DFT results

compound & case & method & remark & N 1s XPS chemical shift vs. N bonded to 2 C and one Hf in gaseous tetrakis(dimethylamido)hafnium [eV] \\
\hline
α-cristobalite SiO2(101) with 4.9 Q³ silanols/nm² & N atom (in C6H19HfInN3O2; bonded to 2 C, Hf and In) of the adsorbed product of the step In-O-H* + Hf(NMe2)4 → In-O-Hf(NMe2)3* + HNMe2 (earlier: InMe3 binds at O-H and loses Me as CH4, then H2O replaces the grafted group's Me with OH, releasing CH4 (twice)), coverage 0.61 per nm² & PBEsol ΔSCF on r²SCAN+rVV10 geometries & not checked against measurements; the product may have lower forms & 1.45 \\